Computed values

Formula & System & Theory & Perpendicular kinetic energy E⊥ of MoBr at 16.52 fs [eV] & Perpendicular kinetic energy E⊥ of MoBr at 34.82 fs [eV] & Perpendicular kinetic energy E⊥ of MoBr at 55.21 fs [eV] & Perpendicular kinetic energy E⊥ of MoBr at 74.14 fs [eV] & Perpendicular kinetic energy E⊥ of MoBr at 103.08 fs [eV] & Perpendicular kinetic energy E⊥ of MoBr at 132.84 fs [eV] \\
\hline
initially bare Mo(110), then modified (added Br: 4.8 per nm²) & recoil ejection of MoBr from the surface, kick along the outward normal to the group MoBr as a whole with ligands that it shared with its neighbours, which has 10 Mo-Mo and 2 Br-Mo bonds to the surface and whose Mo lies 2.13 Å below the highest atom, 0.84 nm² cell at 0 K, one trajectory after a recoil of 9.63 eV & r2SCAN molecular dynamics & 8.45 & 6.76 & 5.22 & 4.14 & 2.84 & 1.88 \\